DFT results

Crystal & Symmetry & Case & Theory & Remark & Result \\
\hline
ligand-exchange pathway from SiCl$_4$ + SiH(CH$_3$)$_3$ to SiHCl$_3$ + SiCl(CH$_3$)$_3$ in the gas phase & - & - & PW6B95-D3(BJ)//ωB97X-D3(BJ) & not checked against measurements & Δ$_r$H(298 K) -27.1 kJ/mol \\
CH3C(O)CHC(CH2)O adsorbed on Ru(10-11) & - & - & optB88-vdW//rev-vdW-DF2 & the same calculation in rev-vdW-DF2 missed its lab check & formation energy relative to CH$_4$(g), H$_2$O(g) and H$_2$(g) 3.03 eV \\
the reaction AlHCl* → AlH* + Cl* on Al-terminated γ-TiAl(110) & - & - & harmonic transition-state theory on RPBE//rev-vdW-DF2 & - & log10 k$_f$(200 °C) in s⁻¹ 9.4; log10 k$_f$(300 °C) in s⁻¹ 10.0; log10 k$_f$(400 °C) in s⁻¹ 10.4; log10 k$_b$ (s⁻¹ per site, unit coverages) at 300 °C 11.8 \\
Si(111) with every top Si atom bearing a single H & - & etch step H2O2(g) → H2O (near the surface, with no covalent bond to it) + O (on its neighbour Si and the site's own Si), with the surface's Si-Si (the named bond) parted (the first reaction of H2O2 near the Si-Si back bond of (*Si)2Si(OH)2; once the site has reacted with 1 H2O), A = 1.15 nm² per surface cell & transition-state theory on rev-vdW-DF2//r2SCAN+rVV10 & r2SCAN+rVV10 missed its lab check on barriers; another bond may react more easily & log10 of the rate per vacant site in s⁻¹ for barrier crossing from the gas phase, 1 Torr and 25 °C -0.9; log10 of the rate per vacant site in s⁻¹ for barrier crossing from the gas phase, 1 Torr and 250 °C -0.1; log10 of the rate per vacant site in s⁻¹ for barrier crossing from the gas phase, 1 Torr and 600 °C 0.5; log10 of the first-order rate constant in s⁻¹ for reaction of the adsorbed reactant at 25 °C 2.4; log10 of the first-order rate constant in s⁻¹ for reaction of the adsorbed reactant at 250 °C 6.4; log10 of the first-order rate constant in s⁻¹ for reaction of the adsorbed reactant at 600 °C 8.5 \\
second transition state in the aqueous cleavage of the Zn-O bond of Zn(OH)(H2O)2-OZn(OH)(H2O)2 (a cluster model of an oxide of In, Ga, Zn or Sn, such as IGZO or ITO) by HO2⁻ (keeping its O-O bond) & - & 3 further explicit waters, etchant at 1 mol/L, a path on which the metal first binds the new group; at this point: Zn-O breaks & ωB97M-V/SMD//B3LYP-D4 & - & intrinsic atomic orbital (IAO) charge on the Zn center 1.53 e; IAO-derived partial atomic charge on the O being displaced -1.10 e \\
orthorhombic Ni$_2$Si & #62 & stoichiometric compound & r2SCAN + transition-state theory with r2SCAN vibrations & this method missed its lab check on diffusion in compounds; a lower path may exist & activation energy for net-transport (non-tracer) diffusion of whole formula units along the c axis at 300 °C 2.83 eV; log10[D$_f$.u. (cm² s⁻¹)] for net mass transport, not tracer diffusion, at 100 °C, ∥ c -39.9; log10[D$_f$.u. (cm² s⁻¹)] for net mass transport, not tracer diffusion, at 300 °C, ∥ c -26.6; log10[D$_f$.u. (cm² s⁻¹)] for net mass transport, not tracer diffusion, at 400 °C, ∥ c -22.9; D$_0$,c(formula unit), net transport, not tracer 0.02 cm²/s; pressure-derived activation volume V$_a$ of the formula-unit mass-transport diffusivity (non-tracer), along [001] 1.31 atomic volumes \\
orthorhombic TiSi$_2$ & #70 & Pt dopant on a Si site, a shortest, b intermediate, c longest & DFT-PBEsol & not checked against measurements & defect formation energy relative to the lowest-energy Pt site at the Ti-rich limit where a native defect becomes spontaneous 0.00 eV; defect formation energy relative to the lowest-energy Pt site at the Si-rich limit where a native defect becomes spontaneous 3.95 eV; defect formation energy relative to the lowest-energy Pt site, with chemical potentials halfway between their extremes 1.30 eV \\
cubic Cu & #225 & freestanding 0.76-nm-diameter nanowire oriented along the [110] direction, periodic cell containing 10 atoms & DFT-r2SCAN & - & Fermi-level DOS per atom 0.317 states/(eV atom) \\
amorphous SiO$_2$ with 4.1 OH/nm² & - & reaction Ru(dmbd)(CO)3 → Ru(dmbd)(CO)2* + CO (Ru(dmbd)(CO)3 = tricarbonyl(2,3-dimethylbutadiene)ruthenium) at a full inhibitor layer of (dimethylamino)trimethylsilane (bound by SiMe3(NMe2) + H* → SiC3H9* + C2H7N; 2.8 per nm²), less one molecule per cell,, at a gas pressure of 10 Pa, in a 1.45 nm² simulation cell & transition-state theory on rev-vdW-DF2//r2SCAN+rVV10 & not checked against measurements; from a constrained structure, not a true saddle; one patch of a glass that a learned potential made; the constraint may raise the top; the slab has a lower form; the true top may be higher; with estimated vibrations & base-10 logarithm of the unimolecular rate constant from the adsorbed state in s⁻¹ at 250 °C -17.5 \\
gas-phase DEA reaction ZnHI + e⁻ → ZnI + H⁻ & - & - & ωB97M-V//ωB97X-D3(BJ) & not checked against measurements & thermodynamic threshold (T = 0 K) 2.52 eV \\
the second intermediate in the aqueous cleavage of the Si-Si bond of Si(AsH2)(SiH3)(OH)-SiH3 (a cluster model of silicon with arsenic) by HF2⁻ & - & 3 further explicit waters, etchant at 1 mol/L, associative path; at this point: with the bond broken and a new group on the center & B3LYP-D4/C-PCM & - & Si-Si bond distance (bond to the leaving group) 4.078 Å; length of the new Si-F bond 1.645 Å; entering group–reaction centre–leaving group bond angle 106 deg \\
amorphous InGaO_x (In/Ga = 3/1) & - & O atom (bonded to 3 In and 1 Ga; 2.61 Å from the defect) at an O vacancy holding one H (charge -1; as H on metal; the missing O was bonded to 3 In and 1 Ga; nearest metals Ga at 1.3 Å, In at 1.7 Å, In at 2.6 Å, In at 2.6 Å and In at 3.7 Å) & DFT-r2SCAN & such values missed their lab check; a learned potential made the glass; metals trap two of the electrons, and in HSE06 such forms are almost never as stable as charge +1 & C_Q(¹⁷O) 2.73 MHz; EFG asymmetry parameter η 0.62 \\
amorphous InGaZnO4 of low density (5.24 g/cm³) & - & O atom (bonded to 2 Ga and 1 Zn; 3.70 Å from the defect) at interstitial H (charge -1; as H on metal; nearest metals Zn at 1.6 Å, Zn at 1.7 Å, In at 3.3 Å, Zn at 3.4 Å and Zn at 3.4 Å) & HSE06 on r2SCAN geometries & such values missed their lab check; a learned potential made the glass; usually not the lowest form at this charge & C_Q(¹⁷O) 5.49 MHz \\
interstitial H at the interfaces of SiO$_2$ on both polar surfaces of GaN & - & 3.4 Å into the amorphous SiO2 from interface 2, the N face, (000-1), of GaN against SiO2, bonded to 1 O at charge +1, bonded to 1 Ga at charge -1, Fermi level at the VBM of GaN, against H2 molecules & HISS & one site in one model; not checked against measurements & formation energy for a defect charge of +1 -3.33 eV \\
clean bixbyite In$_2$O$_3$(111) surface & - & etch step CHF3(g) → CHF2 (on 1 O) + F (on 2 In) (CHF3 breaking its C-F bond), 1.78 nm² slab model & r2SCAN+rVV10 & - & Δμ$_z$ per cell (surface with adsorbed products − initial surface, z pointing out of the surface) -0.09 e Å \\
gaseous Ru(EtCp)Et(CO) & - & name: carbonyl(ethyl)(ethylcyclopentadienyl)ruthenium & binary-encounter-Bethe (BEB) theory on Hartree-Fock orbitals with an ωB97M-V threshold & not checked against measurements; Hartree-Fock's electronic state may differ from DFT's & total electron ionization (EI) cross-section maximum 29.1 Å²; electron energy at the ionization cross section maximum 78 eV \\
NH$_2$/NH-terminated amorphous Si$_3$N$_4$ (4.3 NH$_2$/nm², 4.3 NH/nm²) & - & reaction N-H* + SiMe(NMe2)3 → N-SiMe(NMe2)2* + HNMe2 (SiMe(NMe2)3 = tris(dimethylamino)(methyl)silane), at a gas pressure of 10 Pa, in a 1.16 nm² simulation cell & transition-state theory on optB88-vdW//r2SCAN+rVV10 & r2SCAN+rVV10 missed its lab check on sticking probabilities; its edge-sharing tetrahedra may be unusually reactive; one patch of a glass that a learned potential made; the slab has a lower form & activation energy of the reaction from the adsorbed state, from the local Arrhenius slope at 250 °C 1.51 eV; base-10 logarithm of the unimolecular rate constant from the adsorbed state in s⁻¹ at 250 °C -3.8; log10 of the reverse rate constant in s⁻¹ at 250 °C -6.8; log10 of the reaction probability per surface collision at 250 °C -14.2 \\
Br–Zr pair (neutral atoms, isolated) & - & most stable electronic state found & scalar-relativistic r2SCAN & - & E$_{HOMO}$ at R = 2.2 Å -3.75 eV \\
F-43m InP containing 6.1×10²⁰ cm⁻³ of Si_In defects (3.12% of In sites) & - & neutral dopants in a periodic supercell, lattice constants fixed at the undoped r2SCAN+rVV10 values, without SOC & TASK on r2SCAN geometries & the same calculation in HSE06 missed its lab check & theoretical electron-induced band gap change in the pristine host (jellium model, equal carrier density) -0.022 eV \\
ferroelectric Pca2_1 Hf$_{0.5}$Zr$_{0.5}$O$_2$(001) film sandwiched between Ti-terminated TiN(111) electrodes under short-circuit conditions & - & 8 cation planes thick, ordered alloy, rock-salt TiN strained to fit the film, abrupt single-domain model, polarization counted from cubic fluorite, with 1 O removed for each outermost cation at its top interface, polarized away from the top interface & PBEsol on r2SCAN+rVV10 geometries & not checked against measurements; the film became distorted at an interface & normal component of the electric field within the film (negative if directed against the polarisation) -2.7 MV/cm \\
the reaction C2H5* → C2H4* + H* on Al-terminated θ-CuAl2(001) precovered with 10.9 O per nm² & - & 1.46 nm² cell & rev-vdW-DF2 & this method missed its lab check on clean surfaces' barriers; the surface itself rearranges; an adsorbed state may be short-lived; the layer has a lower arrangement that the search missed; may include a further rebuilding of the surface & reaction barrier measured from the adsorbed reactant 1.36 eV \\
gaseous tris(N,N'-diisopropylformamidinato)yttrium (Y(iPr-fmd)3) & - & N atom (bonded to 2 C and Y; one of 6 alike), free molecule & r2SCAN on r2SCAN+rVV10 geometries & - & Q$_{Bader}$ of N (ground state) -1.42 e; Bader atomic charge q(N) in the core-hole final state, hole charge counted -1.25 e \\
SiH2(NHtBu)2 adsorbed on hydroxylated anatase TiO2(001), with 4.7 terminal OH per nm² & - & coverage 0.39 per nm², reacted: its Si on 1 O, rearranged, and in the adsorbate 1 Si-H bond opened and 1 N-H bond formed & RPBE-D3//r2SCAN+rVV10 & not checked against measurements; electrons probably enter the slab's conduction band, so it's sensitive to the cell and method; the real surface's reconstruction is left out; other products may be lower & reactive adsorption energy from the gas (negative if exothermic) -1.63 eV \\
(10$\bar{1}$0) surface of AlN with one NH$_2$ group on each outermost aluminum atom and one hydrogen atom on each outermost nitrogen atom & - & reaction NH2* + aniline → NHPh* + NH3 (surface group's replacement), lateral cell size 0.93 nm² & rev-vdW-DF2//r2SCAN+rVV10 & not checked against measurements; includes a rearrangement after desorption & desorption energy of the gas-phase product -1.12 eV \\
clean (110) facet of W & - & reaction HfCp2Me2 → Hf(C5H5)2Me* + Me* (HfCp2Me2 = bis(cyclopentadienyl)dimethylhafnium) at a full inhibitor layer of pyridine (bound by pyridine → C5H4N* + ½ H2; 4.7 per nm²), slab cell with a surface area of 1.48 nm² & rev-vdW-DF2//r2SCAN+rVV10 & not checked against measurements; the reference layer relaxed to a lower form & ΔE, separated reactants → adsorbed products 0.88 eV \\
pseudomorphic Ni film on fcc Co(111) & - & - & DFT-PBEsol & the same calculation in r2SCAN+rVV10 missed its lab check on wetting & formation energy per atom of monolayer 1 relative to the unstrained bulk metal (negative = wetting) -0.12 eV; energy per atom to add ML 2, referenced to strain-free bulk metal 0.02 eV; energy per atom to add ML 3, referenced to strain-free bulk metal 0.01 eV; change in surface free energy from the first ML at 0 K, with the metal chemical potential set to the bulk metal -0.36 J/m2; cohesive energy per atom of the first monolayer on the substrate, including film–substrate bonding, vs. free atoms (positive = bound) 5.57 eV; energy per atom for the first ML to go subsurface, under the outermost substrate layer 0.16 eV \\
hydroxylated m-ZrO$_2$($\bar{1}$11) with 4.5 bridging OH/nm² & - & bis(ethylcyclopentadienyl)ruthenium adsorbed on a full inhibitor layer of ethanol (bound by EtOH + OH* → C2H5O* + H2O; 4.5 per nm²), slab cell with a surface area of 1.33 nm² & rev-vdW-DF2//r2SCAN+rVV10 & not checked against measurements & molecular adsorption energy (negative if bound) -0.60 eV \\
transition state in the aqueous cleavage of the In-N bond of InCl2(H2O)-NH2 (a cluster model of InN) by OH⁻ & - & 3 further explicit waters, etchant at 1 mol/L, hydrolysis; at this point: In-N breaks & B3LYP-D4/C-PCM & - & interatomic distance r(In-N) for the bond to the departing group 3.141 Å; modulus of the imaginary frequency ω$_i$ 120 1/cm \\
gas-phase ion-pair formation e⁻ + GeMe3(OAc) → GeMe2(OAc)⁺ + CH3⁻ + e⁻ & - & - & ωB97M-V//ωB97X-D3(BJ) & not checked against measurements & thermodynamic threshold (T = 0 K) 9.06 eV \\
monoclinic HfO$_2$ & #14 & N dopant on an O site, C1-symmetric defect at the 3-fold O site, q = +4 & DFT-r2SCAN & - & interatomic distance d_N–O from the defect N, averaged over 2 adjacent O atoms 1.365 Å; total spin moment m$_{spin}$ 1 μB \\
gas-phase protolysis Ni(CH2CHCH2)Cp + CH3OH → Ni(CH3O)Cp + CH3CHCH2 & - & - & r2SCAN-D4//ωB97X-D3(BJ) & the same calculation in ωB97M-V missed its lab check on activation energies; spin-contaminated & enthalpy barrier at 298 K with respect to the free reactants on the singlet potential energy surface 54.4 kJ/mol \\
the reaction SiHN(CH3)2* → N(CH3)2* + SiH* on Si-terminated tetragonal WSi2(112) & - & - & r2SCAN+rVV10//rev-vdW-DF2 & not checked against measurements; the surface itself rearranges & energy change of the surface reaction, each species adsorbed on its own -0.01 eV \\